Calculated properties

BCl adsorbed on Cu(111) | rev-vdW-DF2 | shortest bond from adsorbate B to surface Cu 2.03 Å | B-Cl bond length within the adsorbate 1.72 Å